| Formula | Case | Theory | Remark | Shift of the valence band edge on doping (aligned at the host's cores) [eV] | Spectral weight kept by the valence band edge [%] | Share of the valence band edge on Sb [%] | Shift of the conduction band edge on doping (aligned at the host's cores) [eV] | Spectral weight kept by the conduction band edge [%] | Share of the conduction band edge on Sb [%] |
|---|---|---|---|---|---|---|---|---|---|
| InGaZnO4 (R3m) with Sb on 11.1% of the Zn sites (1.4×10²¹ cm⁻³) | crystal with Ga and Zn in separate layers, periodic array of neutral dopants, at the undoped r2SCAN lattice, no spin-orbit coupling | LAK on r2SCAN geometries | not checked against measurements | -0.160 | 78 | 0.3 | 0.551 | 57 | 14 |